{"compound": "first transition state (TS1) of aqueous Si–N bond cleavage by H2O, assisted by H3PO4, in the Si(NH2)2F-NHSiH3 cluster model of silicon nitride", "system": "3 further explicit waters, etchant at 1 mol/L, associative path; at this point: Si-O forms", "method": "B3LYP-D4/C-PCM", "distance between the central Si and the leaving N [Å]": 1.684, "modulus of the imaginary frequency ω_i [cm^-1]": 80, "incipient Si–O bond length [Å]": 2.508, "angle between the incoming and leaving groups at the reaction center [deg]": 78}
{"compound": "third intermediate in the aqueous cleavage of the Si-N bond of Si(NH2)2-NH in the ring Si(NH2)2NH(SiH2NH)2 (a cluster model of silicon nitride) by OH⁻", "system": "3 further explicit waters, etchant at 1 mol/L, associative path; at this point: adduct", "method": "B3LYP-D4/C-PCM", "distance between the central Si and the leaving N [Å]": 1.951, "silicon–oxygen distance in the new bond [Å]": 1.660, "angle between the newly formed bond and the leaving-group bond [deg]": 93}